Calculations on a trigonal Ge2Sb2Te5(0001)/zinc-blende AlSb(111)B heterostructure with r²SCAN+rVV10 with HSE06 band edges yield a valence offset (film less substrate) of -0.250 eV and a conduction offset (film less substrate) of -1.47 eV.